Computed values

reaction Si2H5(g) → SiH2(g) + SiH3(g) by r2SCAN-D4//ωB97X-D3(BJ) (remark: not checked against measurements) → bond cleavage energy at 0 K 2.65 eV